DFT results

Ru(Me-amd)2(CO) adsorbed on Al/Ru-terminated RuAl(110), Me-amd: N,N'-dimethylacetamidinate by rev-vdW-DF2 -> shortest bond from adsorbate Ru to surface Al 2.30 Å, shortest bond from adsorbate Ru to surface Ru 2.83 Å, shortest bond from adsorbate N to surface Ru 2.08 Å, shortest bond from adsorbate C to surface Ru 2.08 Å, shortest bond from adsorbate N to surface Al 1.94 Å, longest Ru-N bond length within the adsorbate 2.26 Å